DFT results

crystal & space group & functional & density of states within about 0.2 eV of the Fermi energy [states/eV per atom] \\
\hline
NbCoRuSi2 & I-4m2 & DFT (r2SCAN) & 0.527 \\